Computed values

Al1 S4 W1 (Cmmm), +1.8% shear strain between [100] and [001] by MACE-MPA-0 (machine-learned potential) (remark: without LO-TO splitting) → highest-frequency Γ mode without LO–TO splitting 405 cm⁻¹